1. bixbyite yttrium oxide, interstitial Mg (Mgᵢ) diffusion, charge state +2: RPA+ on HSE06's orbitals (remark: this method missed its lab check) energy barrier for migration in three dimensions 1.07 eV
2. jacobsite (manganese ferrite), (100) slab, terminated by a half layer of Mn, with 2 O beneath, from the bulk band edges: r2SCAN+U electron affinity χ 4.0 eV
3. monoclinic RbBS₃ (P2₁/c, No. 14), vacant Rb site (Va(Rb)): r2SCAN with HSE06 band edges (remark: further charges may be stable) ε(0/-) − E_v 0.89 eV, E_c − ε(0/-) 2.58 eV
4. cubic dicalcium germanide, Li interstitial (Liᵢ), under the most favorable growth conditions for the defect: r2SCAN with HSE06 band edges E_form at the VBM (q = +1) -0.83 eV, E_form at the VBM (q = 0) 0.17 eV
5. tetragonal AgIn₃P₂Se₂ (P4̄m2, No. 115), substitutional Sn on the In site (Sn(In)), Wyckoff position 1d (0, 0, 0.5): hybrid DFT (HSE06) ε(+/0) − E_v 0.93 eV, E_c − ε(+/0) 0.01 eV
6. TaW (Fd-3m), dilute P solute: DFT (r2SCAN) (remark: it replaces Ta) ΔH_sol at saturation 2.96 eV, relaxation volume ΔV_rel -4.6 Å³ per solute atom
7. MgBe2S3 (Cc), S vacancy, site 4a at 0.36 0.23 0.63, in the growth that favours it most: r2SCAN with HSE06 band edges (remark: further charges may be stable) E_form at the VBM (q = +2) -2.21 eV, E_form at the VBM (q = +1) -0.02 eV, E_form at the VBM (q = 0) 2.55 eV, E_form at the VBM (q = -1) 6.74 eV, E_form at the VBM (q = -2) 11.05 eV
8. monoclinic AsSe₂ (C2/m, No. 12), (310) slab, Se-terminated, with Se and As beneath: r2SCAN+rVV10 isotropic surface stress f (tensile positive) -0.4 N/m
9. tetragonal Ni₃P (trinickel phosphide) (I4̄, No. 82), (101) slab, Ni-terminated, with Ni and NiP beneath and, on the other side, P-terminated, with Ni beneath: DFT (r2SCAN) mean surface energy γ 1.89 J/m^2, directionally averaged mean tensile surface stress f 2.4 N/m
10. monoclinic In₂Ti₂O₇ (C2/m, No. 12), native O interstitial (Oᵢ): r2SCAN with HSE06 band edges (remark: further charges may be stable) unpaired-spin count for q = +2 0.00, unpaired-spin count for q = +1 1, unpaired-spin count for q = 0 0.00, unpaired-spin count for q = -2 0.00
11. rhombohedral Sb₂TeSe₂ (R3̄m, No. 166), (011̄5) slab, Se-terminated, with Sb₂Te beneath, from the bulk band edges: hybrid DFT (HSE06) E_vac − E_VBM 4.8 eV
12. monoclinic AgSc(SO₄)₂ (C2/m, No. 12), (101̄) slab, terminated by 2 O, with 2 O and S beneath: DFT (r2SCAN) isotropic surface stress f (tensile positive) 0.9 N/m